Crystal	Space group	Case	Theory	Remark	Result
SiO2 on Si(001) (model 3)	-	Si atom (bonded to 1 S at 2.15 Å and 3 Si at 2.30 to 2.36 Å; bonded to the added S; 0.9 Å into the Si from the interface) at a Si dangling bond (backed by three Si, a centre of the Pb family) with added SH (charge 0; 0.3 Å into the amorphous SiO2 from the interface) in a stack	HSE06 ΔSCF	atoms' shifts narrowly missed their lab check; one small model of the interface; the frozen core made Si's shifts 12% too large in test molecules	Si 2p BE shift (zero at the mean line inside defect-free Si) 0.33 eV
Si$_3$N$_4$/GaN structure with polar interfaces	-	Si atom (bonded to 3 N at 1.64 to 1.71 Å; 1.9 Å from the defect's centre; 4.5 Å into the amorphous Si3N4 from the interface at the N face (000-1) of GaN) at an N vacancy (charge +3; 5.3 Å into the amorphous Si3N4 from the interface at the N face (000-1) of GaN) in a stack	HSE06 ΔSCF	atoms' shifts narrowly missed their lab check; one small model of the interface; includes a wider rearrangement of the stack; the frozen core made Si's shifts 12% too large in test molecules	Si 2p CLS vs. the same atom with the defect absent 1.53 eV
4H-SiC	P6$_3$mc, hexagonal	Si on the C site paired with a Cl-on-C substitution, 4H polytype, charge +3, on the C site with 4 Si at 1.89 Å, atom: Si with 4 Si at 2.12 to 2.17 Å, part of the defect	PBEsol ΔSCF on r2SCAN geometries	such values missed their lab check; the frozen core may make Si's shifts 10 to 20% too large	Si 2p BE shift referenced to the mean over Si sites in the pristine host -1.53 eV
a-SiO$_2$ between two Ru(0001) contacts (1.1 extra O/nm²)	-	Si atom (bonded to 3 O at 1.63 to 1.66 Å and 1 Si at 2.51 Å; 1.4 Å from the defect's centre; 4.8 Å into the amorphous SiO2 from the electrode's outer plane) at an O vacancy (3.8 Å into the amorphous SiO2 from the electrode's outer plane) in a stack	LAK ΔSCF on r2SCAN geometries	atoms' shifts narrowly missed their lab check; one small model of the interface; the shift's zero is unsure by a few tenths of an eV; the frozen core made Si's shifts 12% too large in test molecules	Si 2p binding energy shift with respect to the average in defect-free amorphous SiO$_2$ at 3–5.5 Å from the metal -1.09 eV
film of SiO$_2$ on (001) Si$_{0.75}$Ge$_{0.25}$ fully strained to Si	-	Si atom (bonded to 1 O at 1.64 Å, 2 Si at 2.33 to 2.35 Å and 1 Ge at 2.39 Å; bonded to the added O; 1.0 Å into the Si0.75Ge0.25 from the interface) at a Si dangling bond (backed by two Si and one Ge, a model of the Pb1 centre) with added OH (charge 0; 0.2 Å into the amorphous SiO2 from the interface) in a stack	PBEsol ΔSCF on HSE06 geometries	atoms' shifts narrowly missed their lab check; one small model of the interface; the alloy is an ordered stand-in; the frozen core made Si's shifts 12% too large in test molecules	Si 2p CLS vs. the same atom with the defect absent 0.63 eV; ΔE$_B$^initial(Si 2p) vs. the same atom without the defect 0.54 eV; final-state contribution to the Si 2p core-level shift relative to the same atom without the defect 0.09 eV
sinoite (Si$_2$N$_2$O)	-	N on the O site paired with N on the O site, charge +2, atom: Si with 4 N at 1.68 to 1.95 Å, 1.9 Å from the defect	HSE06 ΔSCF on r2SCAN geometries	such values missed their lab check; the frozen core may make Si's shifts 10 to 20% too large	Si 2p core-level shift relative to the perfect crystal 1.65 eV
amorphous SiO$_2$ capped with amorphous HfO$_2$	-	Si atom (bonded to 1 H at 1.45 Å and 3 O at 1.63 to 1.64 Å; bonded to the added H; 0.6 Å into the amorphous SiO2 from the interface) at interstitial H (charge -1; 1.5 Å into the amorphous SiO2 from the interface) in a stack	HSE06 ΔSCF	atoms' shifts narrowly missed their lab check; one small model of the interface; the frozen core made Si's shifts 12% too large in test molecules	core-level shift (CLS) of Si 2p from its mean binding energy inside the pristine (defect-free) amorphous SiO$_2$ -1.66 eV
epi-Si$_{0.5}$Ge$_{0.5}$ on (001) Si with no strain relaxation	-	Si atom (bonded to 4 Si at 2.34 to 2.36 Å; 3.9 Å from the defect's centre; 3.4 Å into the Si from the interface) at a Si vacancy (charge 0; 3.4 Å into the Si from the interface) in a stack	PBEsol ΔSCF on HSE06 geometries	atoms' shifts narrowly missed their lab check; one small model of the interface; the frozen core made Si's shifts 12% too large in test molecules; includes this model's interface dipole	Si 2p core-level shift relative to the mean binding energy inside defect-free Si$_{0.5}$Ge$_{0.5}$ -0.19 eV; Si 2p initial-state shift with respect to the average binding energy in the interior of the Si$_{0.5}$Ge$_{0.5}$ without the defect -0.18 eV; screening part of ΔBE(Si 2p) vs. avg. BE inside defect-free Si$_{0.5}$Ge$_{0.5}$ -0.01 eV
SiO$_2$/4H-SiC(11$\bar{2}$0) stack	-	Si atom (bonded to 3 O at 1.62 to 1.64 Å and 1 Si at 2.52 Å; 1.4 Å from the defect's centre; 3.1 Å into the amorphous SiO2 from the interface) at an O vacancy (charge 0; 2.2 Å into the amorphous SiO2 from the interface) in a stack	HSE06 ΔSCF	atoms' shifts narrowly missed their lab check; one small model of the interface; the frozen core made Si's shifts 12% too large in test molecules; includes this model's interface dipole	Si 2p binding energy minus its average over interior sites of the 4H-SiC without the defect 1.79 eV
amorphous SiO$_2$ capped with amorphous Al$_2$O$_3$	-	Si atom (bonded to 3 O at 1.63 to 1.67 Å and 1 Si at 2.37 Å; 1.4 Å from the defect's centre; 2.5 Å into the amorphous SiO2 from the interface) at an O vacancy (charge 0; 3.1 Å into the amorphous SiO2 from the interface) in a stack	PBEsol ΔSCF on HSE06 geometries	atoms' shifts narrowly missed their lab check; one small model of the interface; the frozen core made Si's shifts 12% too large in test molecules	core-level shift (CLS) of Si 2p from its mean binding energy inside the pristine (defect-free) amorphous SiO$_2$ -0.50 eV; initial-state term of the Si 2p XPS chemical shift, measured from the mean peak position within the amorphous SiO$_2$ layer of the model without the defect 0.04 eV; Si 2p final-state shift, referenced to the mean peak position in the interior of the pristine amorphous SiO$_2$ -0.54 eV
(001) silicon with Hf$_{0.5}$Zr$_{0.5}$O$_2$ over an interlayer of SiO$_2$	-	Si atom (bonded to 3 Si at 2.39 to 2.44 Å; 0.0 Å from the defect's centre; 0.2 Å into the Si from the Si/SiO2 interface at the channel's upper face) at a Si dangling bond (backed by three Si) (charge -1; 0.2 Å into the Si from the Si/SiO2 interface at the channel's upper face) in a stack	HSE06 ΔSCF	atoms' shifts narrowly missed their lab check; one small model of the interface; the frozen core made Si's shifts 12% too large in test molecules	Si 2p BE shift (zero at the mean line inside defect-free Si) -1.25 eV
HfO2/SiO2 on Si0.75Ge0.25(001) strained to Si	-	Si atom (bonded to 3 Si at 2.36 to 2.38 Å and 1 Ge at 2.42 Å; 5.6 Å from the defect's centre; 1.7 Å into the Si0.75Ge0.25 from the Si0.75Ge0.25/SiO2 interface at the channel's upper face) at interstitial H (charge 0; spin moment 1 μB; 1.4 Å into the amorphous SiO2 from the Si0.75Ge0.25/SiO2 interface at the channel's upper face) in a stack	PBEsol ΔSCF on HSE06 geometries	atoms' shifts narrowly missed their lab check; one small model of the interface; the alloy is an ordered stand-in; the mean of any spin-split line; the frozen core made Si's shifts 12% too large in test molecules	Si 2p CLS vs. the same atom with the defect absent -0.03 eV
Si$_3$N$_4$/Al$_{0.25}$Ga$_{0.75}$N structure with polar interfaces	-	Si atom (bonded to 3 N at 1.70 to 1.77 Å and 1 Se at 2.30 Å; bonded to the added Se; 2.1 Å into the amorphous Si3N4 from the interface at the metal face (0001) of Al0.25Ga0.75N) at an N dangling bond (backed by two Si and one Al) with Se in place of the N (charge +2; 1.4 Å into the amorphous Si3N4 from the interface at the metal face (0001) of Al0.25Ga0.75N) in a stack	HSE06 ΔSCF	atoms' shifts narrowly missed their lab check; one small model of the interface; includes a wider rearrangement of the stack; its carriers may lie in a trap of the stack's own; a bond of the stack has broken; the frozen core made Si's shifts 12% too large in test molecules	core-level shift (CLS) of Si 2p from its mean binding energy inside the pristine (defect-free) amorphous Si$_3$N$_4$ 0.49 eV
Si(001) with an overlayer of Si$_4$O$_5$N$_2$	-	Si atom (bonded to 1 H at 1.47 Å, 2 O at 1.65 to 1.67 Å and 1 N at 1.78 Å; bonded to the added H; 2.5 Å into the amorphous Si4O5N2 from the interface) at an O vacancy with added H (charge -1; 2.1 Å into the amorphous Si4O5N2 from the interface) in a stack	HSE06 ΔSCF	atoms' shifts narrowly missed their lab check; one small model of the interface; the frozen core made Si's shifts 12% too large in test molecules	Si 2p CLS vs. the same atom with the defect absent -0.88 eV
α-Al2O3	R-3c	Si on Al's site next to Zr on Al's site, charge -2, atom: Si with 3 O at 1.93 Å and 1 Al at 2.37 Å, part of the defect	HSE06 ΔSCF on r2SCAN geometries	such values missed their lab check; the frozen core may make Si's shifts 10 to 20% too large	Si 2p core-level shift with respect to Si_Al in the +1 charge state -5.74 eV
alpha-quartz GeO$_2$	-	Si-on-Ge substitution paired with a Si-on-Ge substitution, charge 0, atom: Si with 4 O at 1.62 to 1.63 Å, part of the defect	PBEsol ΔSCF on r2SCAN geometries	such values missed their lab check; the frozen core may make Si's shifts 10 to 20% too large	Si 2p core-level shift with respect to Si_Ge in the 0 charge state 0.07 eV
orthorhombic Hf0.5Zr0.5O2(100) on amorphous SiO2	-	Si atom (bonded to 4 O at 1.59 to 1.63 Å; 7.3 Å from the defect's centre; 0.6 Å into the amorphous SiO2 from the interface) at interstitial H (charge +1; 2.1 Å into the amorphous SiO2 from the interface) in a stack	HSE06 ΔSCF	atoms' shifts narrowly missed their lab check; one small model of the interface; the alloy is an ordered stand-in; the frozen core made Si's shifts 12% too large in test molecules	Si 2p CLS vs. the same atom with the defect absent 0.08 eV